Relaxed structures from a DFT study of an O vacancy near the interface of Al2O3 on In0.5Ga0.5As(110)

They can include metastable forms and reference structures, such as a clean host or a free molecule. Learned potentials proposed many of the starting structures, and made any amorphous part.

A periodic cell (Al60As54Ga30H4In24O89), relaxed in r2SCAN:
261
Lattice="11.849 0 0 0 12.4576 0 0.4713 -0.3127 30.4117" pbc="T T T"
As 1.654 4.107 0.142
As 1.629 8.215 0.191
As 7.365 8.27 0.179
As 1.628 12.405 0.311
As 7.825 4.152 0.417
Ga 3.095 6.173 0.488
Ga 9.078 1.909 0.641
Ga 8.904 6.465 0.66
Ga 8.943 10.041 0.725
Ga 2.733 10.277 0.834
As 7.729 12.288 0.795
Ga 2.751 2.066 0.858
H 8.535 12.302 2.078
In 0.223 4.114 2.356
In 0.276 8.207 2.442
In 6.12 4.149 2.484
In 6.064 8.196 2.467
In 0.169 12.342 2.5
As 10.485 2.016 2.637
As 4.453 2.102 2.618
As 4.436 6.148 2.585
As 10.439 6.187 2.562
As 4.409 10.24 2.62
As 10.444 10.228 2.652
In 5.846 12.385 2.696
As 1.691 4.096 4.583
As 7.659 4.08 4.618
Ga 9.035 6.159 4.639
As 1.741 8.197 4.628
As 7.631 8.213 4.595
As 1.728 12.375 4.632
Ga 3.064 2.031 4.696
Ga 9.002 1.995 4.662
Ga 3.126 6.131 4.668
Ga 3.071 10.285 4.703
Ga 8.993 10.287 4.67
As 7.603 12.376 4.676
As 10.358 1.984 6.744
In 0.11 4.063 6.681
In 6.062 4.062 6.717
As 4.451 6.126 6.749
As 10.363 6.138 6.729
In 0.109 8.213 6.679
In 6.052 8.201 6.7
As 4.461 10.289 6.738
As 10.362 10.297 6.728
In 0.116 12.375 6.7
As 4.437 1.999 6.763
In 6.043 12.382 6.785
Ga 3.054 1.993 8.831
Ga 9.009 1.985 8.843
As 1.681 4.058 8.796
As 7.641 4.052 8.818
Ga 3.057 6.131 8.796
Ga 9.006 6.131 8.815
As 1.693 8.212 8.772
As 7.644 8.205 8.791
Ga 3.066 10.285 8.779
Ga 9.001 10.29 8.802
As 1.698 12.364 8.792
As 7.641 -0.087 8.858
As 4.437 6.111 10.849
As 4.46 10.276 10.813
In 6.02 -0.08 10.927
In 11.952 -0.097 10.876
As 4.414 1.979 10.915
In 6.035 4.038 10.898
In 11.963 4.04 10.911
As 10.363 6.12 10.901
In 6.032 8.184 10.863
In 11.952 8.213 10.862
As 10.334 10.285 10.881
As 10.343 1.98 10.951
Ga 3.098 6.118 12.918
As 1.743 8.194 12.904
Ga 3.137 10.264 12.881
Ga 8.882 10.294 12.902
As 1.739 12.32 12.933
As 7.558 -0.068 13.047
Ga 3.094 1.951 13.027
Ga 8.946 1.979 13.037
As 1.739 4.035 12.988
As 7.575 4.061 13.03
Ga 8.969 6.115 12.962
As 7.585 8.168 12.974
In 11.925 8.247 14.919
As 10.257 10.221 14.902
As 4.551 10.306 14.901
In 11.827 12.286 14.864
As 10.376 6.113 15.011
As 10.411 1.982 15.084
In 5.973 4.062 15.143
In 11.984 4.057 15.053
As 4.315 6.123 15.064
In 6.004 8.144 15.087
As 4.441 1.963 15.159
In 6.192 -0.087 15.331
Ga 2.974 10.233 16.74
Ga 2.558 6.443 16.813
As 1.639 -0.128 16.866
Ga 2.781 2.024 17.003
As 7.842 3.746 17.037
Ga 8.949 5.932 17.022
Ga 9.113 10.14 17.099
As 7.61 8.009 17.206
As 1.278 8.473 17.163
Ga 9.485 1.551 17.377
As 1.371 4.206 17.375
As 7.776 12.255 17.457
H 3.891 10.327 18.03
H 6.997 3.998 18.279
O 3.525 6.63 18.408
O 10.639 0.255 18.717
O 3.41 1.446 18.824
O 10.524 2.678 18.918
O 9.889 5.438 18.922
Al 11.077 11.069 18.895
Al 11.216 4.282 19.083
Al 2.19 0.109 19.209
O 4.634 4.213 19.255
Al 3.916 7.851 19.595
Al 7.047 8.41 19.636
O 5.227 9.032 19.56
O 0.84 11.102 19.613
Al 3.276 5.356 19.681
Al 9.746 9.065 19.72
O 8.056 9.844 19.675
Al 11.263 1.394 19.868
O 8.77 7.641 19.914
Al 3.924 2.692 19.969
O 6.295 11.61 20.036
O 5.917 2.35 20.2
O 3.268 11.38 20.245
O 1.161 1.216 20.262
O 2.497 3.797 20.336
Al 6.053 4.094 20.297
Al 8.914 6.002 20.298
O 2.436 8.553 20.343
Al 4.902 10.631 20.294
O 1.568 6.016 20.356
O 7.229 5.418 20.508
O 11.353 8.53 20.616
Al 1.97 10.216 20.552
O 10.122 10.724 20.624
Al 6.363 0.764 20.66
O 4.395 6.529 20.655
Al 8.094 11.229 20.684
O 11.471 4.23 20.905
Al 0.994 7.544 20.923
O 8.118 0.579 20.986
O 6.674 7.934 21.407
Al 1.403 4.565 21.518
O 10.729 1.202 21.595
Al 5.872 6.313 21.632
O 3.626 2.061 21.672
Al 1.92 1.799 21.767
O 5.374 4.447 21.923
O 9.731 5.983 21.928
Al 11.205 9.979 21.896
O 5.441 0.493 22.086
O 1.209 9.987 22.128
O 5.018 10.244 22.069
Al 9.063 1.439 22.155
Al 10.31 4.317 22.278
O 7.783 10.518 22.335
O 8.882 3.181 22.535
Al 6.473 9.279 22.526
O 1.115 3.069 22.624
O 0.561 7.062 22.668
O 2.498 5.295 22.807
O 1.485 0.468 22.937
Al 11.546 0.449 23.02
Al 4.896 2.025 22.991
Al 10.629 7.194 22.99
O 10.441 8.923 23.115
O 5.188 6.525 23.229
O 11.039 11.278 23.212
Al 4.837 11.671 23.201
Al 4.23 4.993 23.323
O 8.955 0.483 23.643
Al 2.004 9.679 23.688
O 11.195 4.442 23.763
O 2.886 8.166 23.775
O 6.526 2.036 23.903
Al 1.948 6.592 23.922
Al 7.999 11.414 23.886
O 4.156 0.74 24.115
Al 7.707 3.347 24.068
O 4.31 3.415 24.093
O 6.131 8.743 24.147
O 3.258 10.896 24.103
O 6.311 11.708 24.198
O 11.209 1.545 24.349
Al 0.512 2.977 24.351
Al 4.513 7.634 24.399
Al 2.413 0.559 24.464
Al 10.746 10.073 24.539
O 7.115 4.83 24.596
O 10.175 6.779 24.636
O 3.549 6.044 24.925
O 0.722 9.716 24.867
O 8.896 10.308 24.908
O 2.106 2.208 25.018
Al 6.087 0.723 25.242
Al 9.54 1.274 25.207
O 8.903 2.932 25.317
Al 11.269 5.37 25.295
O 0.915 6.438 25.42
Al 3.722 2.793 25.62
O 7.792 0.499 25.94
O 12.121 3.852 25.893
Al 6.566 8.532 25.863
Al 3.362 11.002 25.939
O 2.099 -0.218 26.018
O 7.553 7.054 26.068
O 4.835 8.182 26.107
Al 6.913 5.334 26.23
Al 9.303 7.071 26.156
O 5.061 1.793 26.332
O 10.801 10.34 26.318
O 4.952 11.443 26.31
Al 3.797 5.617 26.639
Al 0.676 9.964 26.735
Al 9.016 10.123 26.745
O 3.018 3.993 26.778
O 10.211 5.674 26.769
O 2.542 9.696 26.798
O 10.133 1.425 26.863
O 7.17 9.838 26.885
O 5.409 5.412 26.977
Al 9.031 3.064 27.125
Al 1.214 6.847 27.164
Al 1.347 3.684 27.297
O 9.482 8.408 27.286
O 7.767 4.318 27.446
O 2.936 6.968 27.461
Al 3.769 8.573 27.51
O 12.174 8.309 27.585
Al 7.966 0.353 27.711
Al 5.792 10.732 27.681
Al 1.792 0.327 27.778
O 0.972 1.975 27.826
O 0.521 11.471 27.937
O 0.762 5.3 27.97
O 9.117 11.475 27.959
Al 4.996 1.207 28.077
Al 11.112 1.862 28.24
O 8.082 2.005 28.249
O 6.327 -0.118 28.277
O 3.415 0.579 28.252
O 10.435 3.518 28.31
Al 10.873 5.228 28.356
O 4.781 9.574 28.48
Al 10.69 8.277 28.625
Al 6.984 3.333 28.816
Al 10.756 11.493 28.786
O 5.466 2.58 29.003
O 10.525 6.627 29.357
O 10.713 0.719 29.505
O 10.608 9.831 29.504
H 4.64 5.865 29.752

A periodic cell (Al60As54Ga30H4In24O89), relaxed in r2SCAN:
261
Lattice="11.849 0 0 0 12.4576 0 0.4713 -0.3127 30.4117" pbc="T T T"
As 1.65 4.107 0.133
As 1.642 8.203 0.172
As 7.353 8.255 0.184
As 1.62 12.401 0.319
As 7.829 4.126 0.472
Ga 3.104 6.157 0.49
Ga 9.09 1.891 0.644
Ga 8.893 6.454 0.664
Ga 8.931 10.029 0.724
Ga 2.754 2.069 0.846
Ga 2.73 10.269 0.824
As 7.733 12.274 0.8
H 8.534 12.284 2.086
In 0.236 4.091 2.347
In 0.289 8.184 2.422
In 6.121 4.12 2.525
As 10.45 6.165 2.546
In 6.06 8.173 2.474
In 0.179 12.313 2.513
As 10.502 1.99 2.633
As 4.457 2.074 2.611
As 4.444 6.122 2.587
As 4.41 10.22 2.612
As 10.452 10.201 2.637
In 5.851 12.359 2.7
As 7.685 4.042 4.631
As 1.709 4.059 4.569
Ga 9.053 6.127 4.625
As 1.758 8.16 4.607
As 7.647 8.179 4.586
As 1.747 12.337 4.638
Ga 3.079 1.994 4.688
Ga 9.021 1.954 4.652
Ga 3.142 6.095 4.661
Ga 3.088 10.248 4.704
Ga 9.01 10.25 4.656
As 7.62 12.338 4.669
As 4.465 1.949 6.749
As 10.388 1.931 6.725
In 0.131 4.014 6.659
In 6.089 4.012 6.723
As 4.484 6.079 6.725
As 10.389 6.092 6.706
In 0.134 8.168 6.658
In 6.081 8.156 6.696
As 4.486 10.239 6.739
As 10.388 10.25 6.708
In 0.145 12.323 6.709
In 6.067 12.33 6.78
As 1.733 8.152 8.739
Ga 3.084 1.932 8.812
Ga 9.045 1.916 8.817
As 1.716 4 8.759
As 7.685 3.988 8.812
Ga 3.094 6.071 8.761
Ga 9.041 6.074 8.79
As 7.684 8.151 8.778
Ga 3.102 10.225 8.789
Ga 9.045 10.233 8.785
As 1.735 12.303 8.798
As 7.676 12.305 8.844
As 4.499 6.04 10.79
In 12.003 8.142 10.826
As 4.499 10.204 10.831
As 4.454 1.901 10.888
As 10.393 1.892 10.911
In 6.072 3.953 10.883
In 11.996 3.965 10.862
As 10.405 6.053 10.866
In 6.081 8.124 10.854
As 10.391 10.218 10.856
In 0.168 12.283 10.902
In 6.06 12.303 10.913
Ga 3.168 6.013 12.844
As 1.798 3.944 12.912
Ga 8.975 6.036 12.896
As 1.816 8.098 12.853
Ga 3.201 10.175 12.922
Ga 8.95 10.242 12.877
Ga 3.161 1.87 13.01
Ga 9.009 1.872 12.988
As 7.636 3.956 12.997
As 7.643 8.121 12.952
As 1.813 12.233 12.966
As 7.587 12.301 13.037
In 11.885 8.132 14.752
In 12.024 3.998 14.948
As 4.465 6.034 14.938
As 10.372 6.005 14.92
As 10.307 10.156 14.88
In 11.956 12.16 14.949
As 10.526 1.862 14.988
As 4.549 10.172 15.015
As 4.556 1.874 15.136
In 6.105 8.063 15.091
In 6.115 3.954 15.158
In 6.248 12.234 15.351
Ga 2.676 6.406 16.583
Ga 2.823 9.976 16.755
Ga 2.942 1.95 16.993
Ga 9.101 5.934 17.029
As 1.131 8.212 17.04
As 1.757 12.246 16.992
Ga 9.366 1.437 17.125
As 8.077 3.669 17.068
As 1.578 4.225 17.134
As 7.636 7.915 17.222
Ga 9.341 9.987 17.155
As 7.872 12.062 17.437
O 3.614 6.737 18.214
H 3.586 9.568 18.151
H 7.28 3.698 18.352
O 10.204 5.605 18.812
O 3.479 1.578 18.882
O 10.662 1.21 18.957
Al 11.938 5.169 18.955
O 5.086 4.208 19.091
Al 2.19 0.294 19.32
Al 3.899 8.097 19.343
Al 3.915 5.463 19.375
Al 9.809 9.259 19.532
O 5.32 9.164 19.558
Al 7.127 8.472 19.65
O 8.069 9.934 19.703
O 8.897 7.751 19.873
O 0.74 11.447 19.861
Al 11.026 12.241 19.946
Al 4.072 2.845 19.983
O 12.09 3.881 20.125
O 6.284 11.701 20.077
Al 11.348 2.312 20.243
O 2.899 4.255 20.177
O 0.991 6.143 20.198
Al 9.107 6.089 20.163
O 3.255 11.397 20.185
O 1.226 1.454 20.334
O 2.372 8.62 20.272
O 5.94 2.409 20.433
Al 6.322 4.118 20.372
O 4.579 6.75 20.401
Al 4.913 10.693 20.35
O 7.459 5.446 20.453
Al 1.882 10.311 20.528
O 11.342 8.768 20.572
O 10.043 10.933 20.675
Al 8.054 11.299 20.733
Al 6.336 0.796 20.809
Al 0.904 7.713 20.909
O 8.087 0.649 21.059
O 9.958 3.04 21.146
Al 1.538 4.64 21.263
O 6.78 8.007 21.426
O 10.847 0.843 21.506
Al 5.89 6.457 21.566
O 3.578 2.258 21.673
O 5.44 4.658 21.835
O 9.843 5.966 21.826
Al 1.919 1.841 21.88
Al 11.134 10.023 21.927
O 5.237 0.471 22.097
Al 9.089 1.689 22.061
O 1.175 10.018 22.137
O 4.989 10.24 22.097
Al 9.809 4.27 22.412
O 7.753 10.604 22.377
O 1.062 3.223 22.509
O 2.505 5.437 22.632
O 0.534 7.182 22.646
Al 6.491 9.333 22.556
O 8.381 3.273 22.847
O 1.427 0.524 23.008
Al 4.781 1.996 23.031
Al 10.602 7.201 22.959
Al 11.482 0.417 23.087
O 5.09 6.675 23.108
O 10.364 8.929 23.108
Al 4.235 5.086 23.248
Al 4.734 11.636 23.241
O 11.006 11.258 23.297
O 8.926 0.609 23.601
O 10.987 4.429 23.712
Al 1.932 9.694 23.708
Al 1.905 6.633 23.845
O 2.827 8.199 23.784
Al 7.948 11.549 23.917
O 6.306 1.959 24.031
O 4.213 3.477 24
O 3.217 10.865 24.143
O 4.018 0.746 24.158
Al 0.406 3.082 24.238
O 6.12 8.763 24.161
O 6.222 11.704 24.196
O 11.12 1.656 24.272
Al 7.367 3.329 24.295
Al 4.468 7.706 24.365
Al 2.3 0.65 24.543
O 10.056 6.778 24.587
Al 10.664 10.057 24.572
O 6.667 4.77 24.834
O 3.545 6.059 24.87
O 0.653 9.705 24.893
O 8.832 10.38 24.917
O 2.017 2.318 24.976
Al 9.433 1.388 25.174
Al 11.157 5.384 25.236
Al 5.905 0.643 25.326
O 0.836 6.438 25.332
O 8.711 3 25.43
Al 3.667 2.876 25.563
O 12.036 3.895 25.815
O 7.685 0.486 25.925
Al 6.496 8.559 25.881
Al 3.297 11.053 25.957
O 2.026 -0.168 26.052
O 7.46 7.06 26.092
Al 9.21 7.081 26.134
O 4.75 8.257 26.082
O 10.732 10.347 26.348
O 4.893 11.556 26.309
O 4.928 1.849 26.368
Al 6.742 5.399 26.431
Al 3.731 5.688 26.616
O 2.962 4.059 26.724
O 10.133 5.692 26.737
Al 0.609 9.982 26.749
Al 8.94 10.159 26.744
O 10.049 1.446 26.831
O 2.474 9.763 26.825
O 7.092 9.875 26.893
Al 1.12 6.858 27.083
Al 8.915 3.12 27.195
Al 1.283 3.706 27.196
O 5.278 5.629 27.224
O 9.398 8.421 27.258
O 2.825 7.027 27.387
Al 3.686 8.608 27.5
O 7.654 4.371 27.583
O 12.097 8.31 27.555
Al 7.899 0.38 27.693
Al 5.726 10.785 27.682
Al 1.722 0.351 27.825
O 0.909 2.014 27.784
O 0.699 5.306 27.904
O 0.453 11.496 27.947
O 9.041 11.501 27.966
Al 4.908 1.256 28.108
Al 11.045 1.886 28.192
O 6.256 -0.071 28.281
O 3.348 0.582 28.291
O 8.001 2.018 28.278
O 10.365 3.542 28.296
Al 10.82 5.246 28.32
O 4.703 9.626 28.453
Al 10.613 8.286 28.593
Al 10.684 11.509 28.775
Al 6.919 3.328 28.932
O 5.39 2.591 29.081
O 10.478 6.636 29.327
O 10.671 0.749 29.474
O 10.553 9.837 29.477
H 4.666 5.852 29.781

A periodic cell (Al60As54Ga30H4In24O89, charge +1, net moment 1 μB), relaxed in r2SCAN:
261
Lattice="11.849 0 0 0 12.4576 0 0.4713 -0.3127 30.4117" pbc="T T T"
As 1.67 4.138 0.121
As 1.64 8.248 0.166
As 7.358 8.264 0.189
As 1.645 0.001 0.293
As 7.813 4.144 0.413
Ga 3.108 6.208 0.466
Ga 9.064 1.906 0.656
Ga 8.889 6.454 0.677
Ga 8.932 10.028 0.747
Ga 2.749 10.315 0.792
As 7.724 12.283 0.799
Ga 2.782 2.114 0.854
H 8.536 12.299 2.079
In 0.239 4.138 2.339
In 0.287 8.229 2.424
In 6.127 4.175 2.493
In 6.062 8.223 2.476
In 0.179 12.37 2.484
As 10.498 2.042 2.624
As 4.468 2.127 2.621
As 4.443 6.173 2.566
As 10.451 6.206 2.556
As 4.41 10.27 2.596
As 10.461 10.251 2.644
In 5.853 12.407 2.703
Ga 9.021 2.028 4.65
As 1.708 4.125 4.565
As 7.682 4.114 4.613
Ga 3.14 6.161 4.648
Ga 9.056 6.193 4.637
As 1.755 8.225 4.608
As 7.654 8.248 4.586
As 1.743 12.406 4.615
Ga 3.077 2.062 4.692
Ga 3.082 10.314 4.683
Ga 9.016 10.32 4.667
As 7.625 12.408 4.669
In 0.147 -0.045 6.694
As 10.389 2.022 6.721
In 0.135 4.103 6.665
In 6.087 4.101 6.711
As 4.481 6.167 6.718
As 10.39 6.177 6.723
In 6.082 8.241 6.692
In 0.135 8.251 6.669
As 4.485 10.324 6.714
As 10.393 10.336 6.72
In 6.065 -0.041 6.773
As 4.466 2.036 6.752
As 1.74 -0.048 8.784
As 7.678 -0.045 8.836
Ga 3.092 2.039 8.82
Ga 9.041 2.027 8.809
As 1.722 4.105 8.77
As 7.676 4.095 8.81
Ga 3.095 6.178 8.76
Ga 9.039 6.175 8.809
As 1.73 8.256 8.756
As 7.684 8.251 8.78
Ga 3.103 10.328 8.758
Ga 9.04 10.335 8.794
As 4.488 6.167 10.802
In 11.997 8.258 10.85
As 4.506 10.323 10.788
In 6.063 -0.031 10.901
In 12.005 -0.049 10.874
As 4.461 2.03 10.906
As 10.397 2.028 10.897
In 6.082 4.093 10.897
In 12.008 4.092 10.879
As 10.407 6.169 10.894
In 6.086 8.237 10.855
As 10.39 10.335 10.87
Ga 3.178 10.315 12.843
As 1.784 -0.091 12.945
As 1.791 4.089 12.948
Ga 3.147 6.164 12.851
As 1.79 8.245 12.894
Ga 8.953 10.348 12.891
As 7.636 -0.005 13.003
Ga 3.136 2.002 13.009
Ga 9.017 2.048 12.968
As 7.649 4.126 13.024
Ga 9.046 6.187 12.974
As 7.655 8.236 12.962
In 11.89 -0.14 14.896
As 4.431 6.192 14.95
In 12.006 8.349 14.94
As 10.281 10.287 14.937
As 4.589 10.356 14.861
As 10.522 2.052 14.967
In 0.242 4.141 15.049
As 10.463 6.194 15.036
In 6.028 4.091 15.114
In 6.076 8.214 15.061
In 6.207 -0.048 15.236
As 4.49 2.004 15.16
Ga 2.701 6.561 16.654
Ga 3.091 10.407 16.761
As 1.63 -0.034 16.959
Ga 2.843 2.079 17.017
As 7.939 3.822 17.029
Ga 9.033 6.027 17.042
As 8.117 12.269 17.104
As 7.579 8 17.212
As 1.441 8.583 17.163
Ga 9.335 9.987 17.224
Ga 9.624 1.913 17.269
As 1.616 4.385 17.285
H 4.103 10.595 17.972
O 10.994 3.108 18.282
O 3.632 6.7 18.316
H 7.228 3.908 18.366
O 3.421 1.485 18.924
O 9.987 5.674 18.879
O 10.405 0.813 19.042
Al 11.458 4.702 19.036
O 4.971 4.101 19.137
Al 2.108 0.206 19.295
Al 3.771 5.319 19.372
Al 3.842 7.883 19.595
Al 7.031 8.452 19.627
O 5.142 9.055 19.566
Al 9.748 9.2 19.588
O 7.976 9.932 19.618
Al 11.309 2.161 19.729
Al 4.02 2.732 20.008
O 8.776 7.771 20.002
O 0.656 11.381 19.96
O 6.203 11.638 20.006
Al 10.911 12.054 20.11
O 1.104 1.495 20.237
O 2.755 4.119 20.229
O 3.119 11.291 20.201
Al 8.979 6.11 20.273
O 2.264 8.413 20.342
Al 4.796 10.65 20.265
O 5.943 2.333 20.41
Al 6.242 4.053 20.382
O 0.679 5.737 20.373
O 7.333 5.433 20.536
Al 1.778 10.154 20.538
O 4.453 6.519 20.553
O 11.313 8.628 20.603
O 10.943 3.623 20.725
Al 6.285 0.714 20.776
O 9.962 10.745 20.816
Al 7.943 11.163 20.78
Al 0.772 7.442 20.891
O 8.029 0.492 21.08
O 6.627 7.958 21.391
Al 1.639 4.636 21.49
O 10.714 0.828 21.6
Al 5.887 6.333 21.616
O 3.537 2.181 21.691
Al 1.849 1.814 21.81
O 5.419 4.509 21.906
O 9.808 5.909 21.879
Al 11.141 9.869 21.996
O 5.212 0.427 22.077
O 4.919 10.22 22.058
Al 9.069 1.302 22.199
Al 10.202 4.186 22.241
O 1.153 9.932 22.18
O 7.676 10.458 22.4
O 1.102 3.217 22.52
Al 6.358 9.248 22.55
O 8.811 3.037 22.573
O 2.592 5.446 22.716
O 0.533 7.062 22.689
O 1.437 0.485 22.946
Al 4.811 1.984 23.016
Al 10.596 7.095 23.034
Al 11.516 0.324 23.115
O 5.176 6.581 23.205
O 10.367 8.82 23.18
Al 4.72 11.609 23.23
Al 4.289 5.025 23.338
O 11.025 11.166 23.329
O 8.924 0.373 23.697
O 11.108 4.387 23.731
Al 1.938 9.652 23.738
O 2.861 8.172 23.833
O 6.442 1.95 23.887
Al 1.929 6.612 23.93
Al 7.915 11.34 23.97
Al 7.62 3.254 24.079
O 4.268 3.422 24.065
O 3.169 10.902 24.145
O 4.085 0.732 24.167
O 6.054 8.751 24.191
O 6.219 11.67 24.181
O 11.147 1.55 24.3
Al 0.447 2.989 24.309
Al 4.483 7.634 24.431
Al 2.351 0.548 24.5
O 7.01 4.746 24.585
Al 10.678 9.963 24.62
O 10.098 6.689 24.656
O 2.047 2.228 24.939
O 3.539 6.016 24.912
O 0.662 9.623 24.927
O 8.823 10.212 24.96
Al 9.468 1.223 25.224
Al 5.971 0.637 25.282
O 8.822 2.873 25.33
Al 11.203 5.313 25.295
O 0.869 6.382 25.4
Al 3.676 2.789 25.599
O 7.71 0.423 25.946
O 12.061 3.81 25.875
Al 6.516 8.497 25.903
O 2.026 -0.207 26.05
Al 3.301 11.021 25.998
O 7.49 7.001 26.057
Al 6.85 5.278 26.224
Al 9.238 7.008 26.186
O 4.791 8.141 26.155
O 5.006 1.797 26.341
O 4.918 11.457 26.304
O 10.738 10.286 26.379
Al 3.746 5.591 26.642
O 2.953 3.972 26.751
O 10.162 5.619 26.786
O 2.497 9.694 26.829
Al 0.624 9.92 26.784
Al 8.951 10.069 26.802
O 10.09 1.372 26.857
O 7.103 9.803 26.931
O 5.352 5.35 26.978
Al 8.98 3.034 27.133
Al 1.154 6.801 27.156
Al 1.291 3.649 27.289
O 9.417 8.345 27.312
O 7.723 4.292 27.445
O 2.874 6.939 27.445
Al 3.705 8.549 27.545
O 12.12 8.257 27.595
Al 7.907 0.319 27.724
Al 5.732 10.727 27.702
O 0.928 1.947 27.828
Al 1.742 0.293 27.857
O 0.708 5.257 27.958
O 0.474 11.43 27.962
O 9.054 11.443 27.983
Al 4.953 1.209 28.092
O 3.393 0.528 28.224
Al 11.067 1.818 28.235
O 8.028 1.977 28.242
O 6.268 -0.129 28.295
O 10.392 3.471 28.302
Al 10.825 5.181 28.375
O 4.705 9.584 28.494
Al 10.64 8.232 28.645
Al 6.946 3.317 28.833
Al 10.702 11.457 28.798
O 5.423 2.572 29.027
O 10.498 6.584 29.37
O 10.681 0.684 29.503
O 10.57 9.794 29.503
H 4.649 5.906 29.725
